With DFT-PBE, we obtain for the (001) surface of rock-salt PbSe (Fm-3m) (18.3 Å film) (remark: doubtful: it includes the strain energy of another functional's geometry) a surface energy γ of 0.2 J/m^2.
With PET-MAD-S 1.6 (machine-learned potential), we obtain for a (001)-oriented orthorhombic platinum monogermanide surface (12.1 Å thick film) a surface energy γ of 1.1 J/m^2.
Calculations on a (11-20)-oriented AgW2 surface (No. 164) (9.3 Å thick film) with DFT (LDA) (remark: doubtful: it includes the strain energy of another functional's geometry) yield a surface energy γ of 2.9 J/m^2.
With rev-vdW-DF2+U, we obtain for a (010)-oriented O7Sc2SiTi surface (No. 8) (13.1 Å thick film) (remark: doubtful: it includes the strain energy of another functional's geometry) a surface energy γ of 1.4 J/m^2.
With SevenNet-0 (machine-learned potential), we obtain for a (110)-oriented β1-NiZn surface (No. 123) (7.5 Å thick film) a surface energy γ of 1.4 J/m^2.
With MEAM (force field), we obtain for a (010)-oriented Fe5Ni surface (No. 65) (6.0 Å thick film) a surface energy γ of 2.3 J/m^2.
Calculations on a (11-20)-oriented CrFe2NiTi4 surface (No. 160) (4.2 Å thick film) with DFT-PBE (remark: doubtful) yield a surface energy γ of 2.2 J/m^2.
Calculations on a (010)-oriented Ge5STe4 surface (No. 8) (4.2 Å thick film) with DFT-PBE yield a surface energy γ of 0.2 J/m^2.
With PET-OMat-S (machine-learned potential), we obtain for a (11-20)-oriented CdSSeZn surface (No. 160) (4.0 Å thick film) a surface energy γ of 0.2 J/m^2.
With PBE+D4, we obtain for a (110)-oriented BrIRb2 surface (No. 123) (17.7 Å thick film) (remark: doubtful: it includes the strain energy of another functional's geometry) a surface energy γ of 0.1 J/m^2.
With DFT-r2SCAN, we obtain for the (11-20) surface of CuCrSe2 (R3m) (7.4 Å film) (remark: doubtful: it includes the strain energy of another functional's geometry) a surface energy γ of 0.6 J/m^2.
Calculations on a (010)-oriented Mg3O5Zn2 surface (No. 71) (8.6 Å thick film) with MACE-MPA-0 (machine-learned potential) yield a surface energy γ of 0.7 J/m^2.
With DFT-PBEsol, we obtain for a (001)-oriented NbW2 surface (No. 139) (14.5 Å thick film) (remark: doubtful: it includes the strain energy of another functional's geometry) a surface energy γ of 4.6 J/m^2.
With DFT-PBE, we obtain for the (110) surface of InLiO (P4/mmm) (8.6 Å film) a surface energy γ of 0.4 J/m^2.
Calculations on the (010) surface of GeSn2N4 (P21/m) (5.0 Å film) with SevenNet-l3i5 (machine-learned potential) yield a surface energy γ of 1.5 J/m^2.
Calculations on a (010)-oriented AsB2N surface (No. 12) (6.6 Å thick film) with DFT-r2SCAN (remark: doubtful: it includes the strain energy of another functional's geometry) yield a surface energy γ of 0.3 J/m^2.
With PET-OMat-S (machine-learned potential), we obtain for a (11-20)-oriented HgMgTe3Zn surface (No. 156) (11.2 Å thick film) a surface energy γ of 0.2 J/m^2.
With DFT-PBE, we obtain for a (11-20)-oriented C4Hf3Nb surface (No. 166) (6.5 Å thick film) a surface energy γ of 3.4 J/m^2.
Calculations on a (010)-oriented TaTi surface (No. 65) (9.3 Å thick film) with vdW-DF-cx (remark: doubtful: it includes the strain energy of another functional's geometry) yield a surface energy γ of 2.4 J/m^2.
With MACE-MPA-0+D3(BJ) (machine-learned potential), we obtain for the (001) surface of Na2Be2O3 (P21/c) (9.8 Å film) a surface energy γ of 1.1 J/m^2.
With DFT-r2SCAN, we obtain for a (110)-oriented Co2IrNi surface (No. 47) (8.4 Å thick film) (remark: not the ground state; doubtful: it includes the strain energy of another functional's geometry) a surface energy γ of 2.1 J/m^2.
With vdW-DF-C09, we obtain for the (110) surface of Pd (Fm-3m) (5.5 Å film) (remark: doubtful: it includes the strain energy of another functional's geometry) a surface energy γ of 2.3 J/m^2. When Pd (fcc, Fm-3m) is measured, the mean surface energy is 2.1 J/m².
With DFT-PBE, we obtain for a (110)-oriented MgAgAs-type AuPbY surface (11.9 Å thick film) a surface energy γ of 1.0 J/m^2.
With PET-OMAD-S (machine-learned potential), we obtain for a (11-20)-oriented AsBr2KSn2 surface (No. 187) (8.3 Å thick film) a surface energy γ of 0.3 J/m^2.
Calculations on a (100)-oriented Al2LaO6Sc surface (No. 44) (10.6 Å thick film) with DFT (LDA) (remark: doubtful: it includes the strain energy of another functional's geometry) yield a surface energy γ of 1.5 J/m^2.
Calculations on a (11-20)-oriented CNb2S MAX phase surface (8.2 Å thick film) with PBE+rVV10L (remark: doubtful: it includes the strain energy of another functional's geometry) yield a surface energy γ of 2.2 J/m^2.
Calculations on a (110)-oriented zinc blende ZnSe surface (No. 216) (13.9 Å thick film) with PET-OMAD-S (machine-learned potential) yield a surface energy γ of 0.4 J/m^2. Measurements on the (110) surface of ZnSe (F-43m) find a surface energy of 0.6 J/m² ((110) face, fracture energy, fracture experiments).
With PET-OMAD-S (machine-learned potential), we obtain for a (111)-oriented strontium dihydride surface (No. 225) (13.5 Å thick film) a surface energy γ of 0.4 J/m^2.
With DFT-PBEsol, we obtain for the (100) surface of rutile CrO2 (P42/mnm) (6.6 Å film) a surface energy γ of 1.2 J/m^2.
With DFT (LDA), we obtain for a (010)-oriented Ge2SeTe surface (No. 8) (6.1 Å thick film) (remark: doubtful: it includes the strain energy of another functional's geometry) a surface energy γ of 0.5 J/m^2.
Calculations on a (100)-oriented hafnium silicon selenide surface (No. 129) (7.1 Å thick film) with revPBE (remark: doubtful: it includes the strain energy of another functional's geometry) yield a surface energy γ of 1.6 J/m^2.
With DFT-r2SCAN, we obtain for a (111)-oriented cuprite-type disilver oxide surface (10.9 Å thick film) a surface energy γ of 0.7 J/m^2.